Computed values

Calculations on Zr$_{12}$PtIn$_3$ (space group P4/mmm, No. 123) with r2SCAN yield a partial DOS of Zr 4d states at E$_F$ per eV and Zr atom of 1.09, a partial DOS of Pt 5d states at E$_F$ per eV and Pt atom of 0.41, a partial DOS of In 5s states at E$_F$ per eV and In atom of 0.023 and a partial DOS of In 5p states at E$_F$ per eV and In atom of 0.23.

With r2SCAN, we obtain for Rh$_2$GaP (space group P2$_1$/c, No. 14) a partial DOS of Rh 4d states at E$_F$ per eV and Rh atom of 0.36, a partial DOS of Ga 4s states at E$_F$ per eV and Ga atom of 0.044, a partial DOS of Ga 4p states at E$_F$ per eV and Ga atom of 0.27 and a partial DOS of P 3p states at E$_F$ per eV and P atom of 0.22.